O interstitial (O_i) near the interface, m-HfO2(001) on a-SiO2, m-HfO2 side, d = 0.1 Å from interface 1, q = +2: bonded to 1 O, q = -2: bonded to 2 Si by HSE06 (remark: one site in one model; shallow levels aren't counted; includes a wider rearrangement of the stack; the defect moves or rebonds away from this site; its depth differs with its charge) -> stable charge state (EF at VBM of monoclinic HfO2) 2 e, thermodynamically stable charge q with EF at EC of monoclinic HfO2 -2 e